Q: What does HSE06-D3(BJ) on r²SCAN+rVV10 geometries give for single-layer WSe2 stacked on polar single-layer CuBiP2Se6 ((2×2)/(1×1) heterostructure, polar layer lattice-matched by strain, upon switching its polarization from away from to toward WSe2) (remark: not checked against measurements; probably too large, from the D3 term)?
A: The energy change ΔE is -2.84 meV/Å^2.

Task: estimate the optB86b-vdW result for the ML HfSe2/ML In2S3 vdW heterostructure (In2S3 in the polar α-In2Se3 phase) ((1×1)/(1×1) heterostructure, polar layer lattice-matched by strain, upon switching its polarization from away from to toward HfSe2) (remark: not checked against measurements; rough, as the gap is nearly or fully closed; sensitive to the choice of valence shells).
Answer: energy change ΔE 0.75 meV/Å^2